* monoclinic CdAl4AsP3S [Pm, monoclinic]: DFT-PBEsol hole mass (harmonic mean over directions) 0.389 m_e, median energy of the optical transitions 4.670 eV, energy of mixing from CdAl4P4S and CdAl4As4S in the R3m structure 2.279 meV/atom
* monoclinic HfGe2SiO8 [Pm, monoclinic], Sb at the Si position, on 1 of 4 sublattice sites: DFT-PBEsol substitution energy 4.64 eV
* orthorhombic MgHfSb [Fmmm, orthorhombic]: DFT-r2SCAN bulk modulus 75 GPa
* trigonal Ni2AgIn [P-3m1, trigonal], (10-10) surface plane, slab thickness = 5.8 Å: DFT-HSE06 density of states within about 0.2 eV of the Fermi level 0.583 states/eV per atom
* orthorhombic LaPtGe2 [Cmcm, orthorhombic], (001) surface plane, slab thickness = 8.8 Å: SG4 density of states within about 0.2 eV of the Fermi level 0.505 states/eV per atom
* rhombohedral Mg3Pd4Sb [R-3m, rhombohedral]: HSE03 density of states within about 0.4 eV of the Fermi level 0.239 states/eV per atom
* monoclinic MnSn2O2Cl2 [C2/m, monoclinic]: rVV10 (remark: not the ground state) bulk modulus 35 GPa
* orthorhombic NbV2W3Mo6 [Cmmm, orthorhombic], (010) surface plane, slab thickness = 14.0 Å: DFT-HSE06 work function 4.23 eV
* trigonal Fe2Co3Pd3 [P3m1, trigonal]: DFT-PBEsol density of states within about 0.4 eV of the Fermi level 1.072 states/eV per atom, spin polarisation near the Fermi level -52.17 %, largest spin moment on one atom 2.792 μB
* YbGa2Al2 [I4/mmm], (100) surface, 4.1 Å film: SevenNet-0 (machine-learned potential) surface energy 0.75 J/m²
* monoclinic MgZr3Co3Ru [Cm, monoclinic]: DFT-r2SCAN calculated band gap 0.00 eV
* hexagonal Y6PdBi2 [P-62m, hexagonal]: DFT-r2SCAN energy of formation -0.72 eV per atom
* tetragonal TaNi6Zn [P4/mmm, tetragonal], W at the Ta position, on 1 of 4 sublattice sites: MS-PBEl density of states within about 0.4 eV of the Fermi level 0.677 states/eV per atom
* monoclinic RbLiZnO2 [C2/m, monoclinic], (100) surface plane, slab thickness = 14.3 Å: DFT-HSE06 calculated smallest direct gap 2.789 eV
* tetragonal KHBr2 [I4/mcm, tetragonal], S at the Br position, on 1 of 16 sublattice sites: DFT-HSE06 calculated widest gap near the Fermi level 3.611 eV, calculated gap between filled and empty levels 1.379 eV, net spin moment of the cell 1 μB, largest spin moment on one atom 0.176 μB
* NiAu2 [I4/mmm]: DFT-r2SCAN lattice constant a 2.878 Å, lattice constant c 10.96 Å
* monoclinic CdSbP [C2, monoclinic], (100) surface plane, slab thickness = 4.4 Å: DFT-HSE06 electron affinity 3.25 eV
* orthorhombic ZrAuZn2 [Cmcm, orthorhombic]: DFT-r2SCAN lattice constant a 6.345 Å, lattice constant b 9.776 Å, lattice constant c 4.363 Å, density 10.28 g/cm³, mean distance to the nearest neighbour 2.729 Å, mean distance from Au to its 12 nearest neighbours 2.884 Å
* orthorhombic SrMgSi [Pnma, orthorhombic], La at the Sr position, on 1 of 16 sublattice sites: DFT-HSE06 (remark: doubtful: a missing or small moment may come from starting with too little spin, or none) calculated gap between filled and empty levels 0.000 eV
* Ta12Cr [R-3m]: r2SCAN+SOC density of states within about 0.4 eV of the Fermi level 0.762 states/eV per atom
* tetragonal WPt6Ag [P4/mmm, tetragonal], Mg at the Ag position, on 1 of 4 sublattice sites: DFT-r2SCAN lattice constant a 3.974 Å, lattice constant c 7.797 Å, mean distance from the doped site to its 12 nearest neighbours 2.806 Å, change in volume per atom -0.292 %
* monoclinic Y3Au2Ge4 [C2/m, monoclinic]: DFT-r2SCAN lattice constant a 10.81 Å, lattice constant b 4.373 Å, lattice constant c 8.308 Å, density 8.240 g/cm³, mean distance to the nearest neighbour 2.657 Å, β of the conventional cell 102.6 °
* monoclinic PtNi2 [C2/m, monoclinic], (100) surface plane, slab thickness = 11.6 Å: N12 work function 4.48 eV
* L12 FePt3 [Pm-3m], As substituting for Pt, 1 in 24: DFT-PBEsol (remark: not the ground state) substitution energy 0.63 eV
* W2Mo2S5Te3 [Pm], Bi substituting for Te (site 1 of 3), 1 in 6: vdW-DF3-opt1 calculated widest gap near the Fermi level 0.402 eV, calculated gap between filled and empty levels 0.000 eV
* orthorhombic Co5Pt6Ni [Immm, orthorhombic], (001) surface plane, slab thickness = 5.6 Å: DFT-PBEsol density of states within about 0.2 eV of the Fermi level 1.640 states/eV per atom, spin polarisation near the Fermi level -63.21 %, largest spin moment on one atom 2.083 μB
* InGaSSe2 [R3m]: PET-OMat-S+D3(BJ) (machine-learned potential) (remark: without LO-TO splitting) top optical phonon 389 cm⁻¹
* cubic VCrFe2 [F-43m, cubic], (110) surface plane, slab thickness = 8.0 Å: DFT-PBEsol surface energy 3.08 J/m²
* BaMg2Ga6 [Immm], (100) surface, 4.3 Å film: AM05 (remark: doubtful: it includes the strain energy of another functional's geometry) surface energy 0.75 J/m²
* tetragonal GaAl2BN4 [I-4, tetragonal], (100) surface plane, slab thickness = 10.6 Å: DFT-PBEsol (remark: doubtful: a missing or small moment may come from starting with too little spin, or none) surface energy 4.73 J/m²
* orthorhombic Sc6NiGa5 [Cmmm, orthorhombic], (010) surface plane, slab thickness = 13.9 Å: DFT-r2SCAN surface energy 1.20 J/m²
* tetragonal NiAu4Zn3 [P4/mmm, tetragonal]: PET-OMat-S (machine-learned potential) volume 15.7 Å³ per atom